First-principles data

hafnium impurity at the CSL Σ9 (221)[1-10] symmetric tilt boundary in fcc copper (Cu substitutional site, 3.4 Å off the boundary plane, 1 solute/0.77 nm²) was studied in r2SCAN meta-GGA (remark: this method missed its lab check), where its segregation energy relative to a substitutional site in bulk Cu (negative = favorable segregation) equals -0.20 eV.

Zn segregated to the coincidence interface between Cu(111) and Al-terminated wurtzite AlN(0001) (most open Cu site, solute density 1/0.72 nm⁻², coincidence cell 13:9, twist 13.9°, ε(AlN) = -2.2%, -2.2%) was studied in r2SCAN meta-GGA (remark: not checked against measurements; an idealized interface, with no sites tried inside the AlN), where its segregation energy relative to a substitutional site in bulk Cu (negative = favorable segregation) equals 0.02 eV.

interfacial Ga in the Cu(111)/N-TaN(0001) coincidence interface (N-terminated TaN, WC structure type) (0.66 nm² of interface per solute atom, surface cell ratio 4:3, relative rotation 30°, residual TaN strain -0.6% / -0.6%) was studied in RPBE (remark: not checked against measurements; an idealized interface, with no sites tried inside the TaN), where its E<sub>seg</sub>,min (from a bulk Cu substitutional site, negative if bound) equals -0.07 eV.

Mg at the Cu(111)/h-BN interface (coherent, 2 BN layers) (ground-state interstitial site, one solute per 0.66 nm² of interface, 1:1 surface-cell match, rotation angle 0°, BN under 0.7% and 0.7% in-plane strain) was studied in r2SCAN+rVV10 (remark: not checked against measurements; an idealized interface, with no sites tried inside the BN), where its segregation energy relative to a substitutional site in bulk Cu (negative = favorable segregation) equals 0.62 eV.